DFT results

[r2SCAN] rammelsbergite (NiAs2): enthalpy of formation = -0.29 eV atom⁻¹